Computed values

[ωB97M-V//ωB97X-D3(BJ)] gas-phase dissociative electron attachment e⁻ + Me-amd → CH3NCCH3⁻ + NMe, parent molecule: the neutral radical of the N,N'-dimethylacetamidinato ligand (remark: not checked against measurements): thermodynamic energy threshold E_thr at 0 K = 2.84 eV
[r2SCAN-D4//ωB97X-D3(BJ)] PtOCl + Cl⁺ + 2e⁻ channel in the electron ionization of gas-phase PtOCl2 (remark: not checked against measurements; a ground state's spin is unsure): thermodynamic energy threshold E_thr at 0 K = 15.36 eV
[r2SCAN-D4//ωB97X-D3(BJ)] gas-phase ion-pair formation e⁻ + SiMe2(OH) → SiMe2⁺ + OH⁻ + e⁻ (remark: not checked against measurements): thermodynamic energy threshold E_thr at 0 K = 10.37 eV
[r2SCAN-D4//ωB97X-D3(BJ)] reaction RuF2(CO)2(g) + e⁻ → RuF(CO)2⁺(g) + F(g) + 2e⁻ (remark: not checked against measurements; a ground state's spin is unsure): thermodynamic energy threshold E_thr at 0 K = 12.75 eV
[r2SCAN-D4//ωB97X-D3(BJ)] gas-phase dissociative ionization e⁻ + Ag(Me-amd) → Ag⁺ + Me-amd + 2 e⁻, Me-amd: N,N'-dimethylacetamidinato (remark: not checked against measurements): thermodynamic energy threshold E_thr at 0 K = 9.57 eV
[r2SCAN-D4//ωB97X-D3(BJ)] gas-phase dissociative ionization e⁻ + Mo(CO)5(CNMe) → Mo(CO)5⁺ + CNMe + 2 e⁻, CNMe: methyl isocyanide (remark: not checked against measurements): thermodynamic energy threshold E_thr at 0 K = 10.41 eV
[r2SCAN-D4//ωB97X-D3(BJ)] the gas-phase dissociative ionization e⁻ + 4-CF3C6H4NH2 → C7H5F3N⁺ (SMILES [NH]c1ccc(C(F)(F)F)cc1) + H + 2 e⁻, parent molecule: 4-(trifluoromethyl)aniline: thermodynamic energy threshold E_thr at 0 K = 12.36 eV
[r2SCAN-D4//ωB97X-D3(BJ)] e + W(CO)5(OH2) → CO + W(CO)4(OH2)+ + 2e (dissociative ionization, gas phase) (remark: not checked against measurements): thermodynamic energy threshold E_thr at 0 K = 9.46 eV
[CCSD(T)//ωB97X-D3(BJ)] the gas-phase dissociative electron attachment e⁻ + RuCpMe → RuMe⁻ + Cp (remark: not checked against measurements; some of this molecule's thresholds have a large triples correction): thermodynamic energy threshold E_thr at 0 K = 3.41 eV
[B2GP-PLYP-D3(BJ)//ωB97X-D3(BJ)] the gas-phase dissociative electron attachment e⁻ + SiCl3(NiPr2) → SiCl3 + NiPr2⁻ (remark: not checked against measurements): thermodynamic energy threshold E_thr at 0 K = 3.39 eV
[ωB97M-V//ωB97X-D3(BJ)] the gas-phase ion-pair formation e⁻ + NiHF → NiH⁺ + F⁻ + e⁻ (remark: not checked against measurements): thermodynamic energy threshold E_thr at 0 K = 9.53 eV
[ωB97M-V//ωB97X-D3(BJ)] gas-phase dissociative electron attachment e⁻ + InMeF2 → InF2 + CH3⁻ (remark: not checked against measurements): thermodynamic energy threshold E_thr at 0 K = 2.70 eV
[CCSD(T)//ωB97X-D3(BJ)] gas-phase dissociative ionization e⁻ + RuMeF3 → RuMeF2⁺ + F + 2 e⁻ (remark: not checked against measurements; a ground state's spin is unsure): thermodynamic energy threshold E_thr at 0 K = 12.85 eV
[B2GP-PLYP-D3(BJ)//ωB97X-D3(BJ)] gas-phase dissociative ionization e⁻ + Cu(acac)(OH2) → Cu(acac) + H2O⁺ + 2 e⁻, acac: acetylacetonato (remark: not checked against measurements): thermodynamic energy threshold E_thr at 0 K = 13.17 eV
[B2GP-PLYP-D3(BJ)//ωB97X-D3(BJ)] the gas-phase dissociative electron attachment e⁻ + HfEt(NMe2)2 → Hf(NMe2)2⁻ + C2H5 (remark: not checked against measurements): thermodynamic energy threshold E_thr at 0 K = 2.74 eV
[PBE0-D3(BJ)//ωB97X-D3(BJ)] gas-phase dissociative ionization e⁻ + AlMe(nPr) → Al(nPr)⁺ + CH3 + 2 e⁻ (remark: not checked against measurements): thermodynamic energy threshold E_thr at 0 K = 9.18 eV